DFT results

* LiNbS₃ (space group R3c, No. 161): BLYP hole conductivity effective mass (directional harmonic mean) 0.832 m_0
* Ca₃PF₃ (space group P2₁/m, No. 11): GAM (remark: doubtful) hole conductivity effective mass (directional harmonic mean) 1.100 m_0
* BaBeGeO₄ (space group Cm, No. 8): r²SCAN+D3(BJ)-ATM (remark: doubtful) hole conductivity effective mass (directional harmonic mean) 2.156 m_0
* LiAgGa₂Se₃Te (space group P1, No. 1): vdW-DF-cx hole conductivity effective mass (directional harmonic mean) 0.326 m_0
* HfPb2GeO8 (space group Cmm2): MGGAC hole conductivity effective mass (directional harmonic mean) 1.839 m_0
* YNbO₄ (yttrium niobate) (space group F4̄3m, No. 216): AM05 (remark: doubtful) hole conductivity effective mass (directional harmonic mean) 2.216 m_0
* ZrTiS₄Br₃Cl (space group P1, No. 1): rVV10 hole conductivity effective mass (directional harmonic mean) 1.656 m_0, shear modulus (VRH average) 13.83 GPa, isotropic Young's modulus in the Voigt–Reuss–Hill (VRH) scheme 35.06 GPa, highest phonon frequency at q = 0 for the cell used in the calculation 534.4 cm-1, mixing enthalpy with respect to P1 Zr₂S₄Br₃Cl and P1 Ti₂S₄Br₃Cl 4.418 meV per atom, polycrystalline Poisson's ratio ν (Hill average) 0.268
* SrZrSO₆ (space group P312, No. 149): DFT (r2SCAN) (remark: doubtful) hole conductivity effective mass (directional harmonic mean) 3.486 m_0
* BeZnI2Br2 (space group C2): r²SCAN+D3(BJ) (remark: doubtful) hole conductivity effective mass (directional harmonic mean) 1.352 m_0
* Cs₂HfBr₂I₄ (space group C2/m, No. 12): AM05 (remark: doubtful) hole conductivity effective mass (directional harmonic mean) 1.000 m_0
* Ba2AgSbO6 (space group I4/m): DFT (PBEsol) (remark: doubtful) hole conductivity effective mass (directional harmonic mean) 2.232 m_0
* Ag₄C₂SO₅ (space group Pm, No. 6): r²SCAN+D4 hole conductivity effective mass (directional harmonic mean) 1.011 m_0